Calculated properties

formula, symmetry, case, method, remark, ω_max(Γ) [cm-1]
B2AsSb, P-4m2, -2% biaxial strain in the (001) plane, MACE-MPA-0+D3(BJ) (machine-learned potential), without LO-TO splitting, 532
Ge1 S1, -, sheet, PBE, without LO-TO splitting, 334
CdSnSeTe, R3m, -, PET-OMat-S (machine-learned potential), without LO-TO splitting, 144
Cd2 N2 Zn1, I4/mmm, -, MACE-MPA-0 (machine-learned potential), without LO-TO splitting, 629